According to rev-vdW-DF2//r2SCAN+rVV10, (benzene)(1,3-cyclohexadiene)ruthenium adsorbed on a full inhibitor layer of acetic acid (bound by AcOH + OH* → C2H3O2* + H2O; 3.4 per nm²) on amorphous SiO2 with 4.1 OH per nm² (1.45 nm² cell) (remark: not checked against measurements; one patch of a glass that a learned potential made; the slab has a lower form) has a molecular adsorption energy (negative if bound) of -0.66 eV.

According to rev-vdW-DF2//r2SCAN+rVV10, butanethiol adsorbed on (0001)-oriented β-Si3N4 surface functionalized with chlorine at 6.0 atoms/nm² and NH at 6.0 groups/nm² (in-plane cell area 1.50 nm²) (remark: not checked against measurements) has a molecular adsorption energy (negative if bound) of -0.35 eV.